{"compound": "cubic NbO", "space_group": "Pm3̄m", "system": "Cu on the Nb site, 1 in 12", "method": "r2SCAN", "substitutional energy [eV]": 2.60}
{"compound": "tetragonal CaPt₄Si₂", "space_group": "P4₂/mnm", "system": "Hf on the Ca site, 1 in 4", "method": "r2SCAN", "substitutional energy [eV]": 0.88}
{"compound": "monoclinic In₄HgSeTe₂", "space_group": "P2/m", "system": "Ga on the Hg site, 1 in 4", "method": "PBEsol", "substitutional energy [eV]": 0.21}
{"compound": "NiAs-type PtSn", "space_group": "P6₃/mmc", "system": "Si on the Sn site, 1 in 24", "method": "r2SCAN+SOC", "remark": "doubtful: it includes the strain energy of another functional's geometry", "substitutional energy [eV]": 0.27}
{"compound": "monoclinic Li₂ZnGeS₄", "space_group": "Pc", "system": "Sn on the Ge site, 1 in 4", "method": "vdW-DF3-opt2", "substitutional energy [eV]": 0.04}
{"compound": "Al2O3", "space_group": "Pbcn", "system": "Ir substituting for Al, 1 in 16", "method": "LDA", "remark": "doubtful: it includes the strain energy of another functional's geometry", "substitutional energy [eV]": 7.44}
{"compound": "hexagonal Mn₆IrCo", "space_group": "P6̄m2", "system": "Pd on the Co site, 1 in 6", "method": "HSE06", "substitutional energy [eV]": -1.21}
{"compound": "tetragonal LaPd₆Bi", "space_group": "P4/mmm", "system": "Sn on the Bi site, 1 in 4", "method": "optB88-vdW", "remark": "doubtful: it includes the strain energy of another functional's geometry", "substitutional energy [eV]": -1.06}
{"compound": "KNaPdSe2", "space_group": "Cmc21", "system": "Ag substituting for Pd, 1 in 6", "method": "r2SCAN", "substitutional energy [eV]": 0.98}
{"compound": "cubic Rb₂NbCl₆", "space_group": "Fm3̄m", "system": "I on the Cl site, 1 in 24", "method": "r2SCAN+D3(BJ)-ATM", "substitutional energy [eV]": 1.17}
{"compound": "cubic BaSi₂", "space_group": "P4₃32", "system": "Mn on the Si site, 1 in 16", "method": "PBEsol", "remark": "doubtful: it includes the strain energy of another functional's geometry", "substitutional energy [eV]": 1.02}
{"compound": "Pd3Sn2S2", "space_group": "I213", "system": "Bi substituting for Sn, 1 in 8", "method": "r2SCAN", "remark": "doubtful: the cell may not be fully relaxed", "substitutional energy [eV]": 0.15}